First-principles data

Calculations on the initial uptake of pentakis(dimethylamido)tantalum after the inhibitor bis(dimethylamino)dimethylsilane (100 Pa; a full layer wherever it stays) on bare Cu(111) versus methylated amorphous SiO₂ (a model of SiOCH), with 2.8 Si-CH₃ and 1.4 OH per nm² (gas-phase precursor at a pressure of 10 Pa) with transition-state theory on optB88-vdW//r2SCAN+rVV10 (no better than guessing on published processes) (remark: r2SCAN+rVV10 missed its lab check on sticking probabilities; first steps on ideal surfaces, not a film's selectivity; one patch of a glass that a learned potential made; the slab may have a lower form; this approach missed its lab check on selectivity; uptake on Cu(111) may be too high; uptake on SiOCH is rough) yield a log10 of the uptake rate on Cu(111) over that on SiOCH (150 °C) of 6.6, a log10 of the uptake rate on Cu(111) over that on SiOCH (250 °C) of 6.3 and a log10 of the uptake rate on Cu(111) over that on SiOCH (350 °C) of 5.8.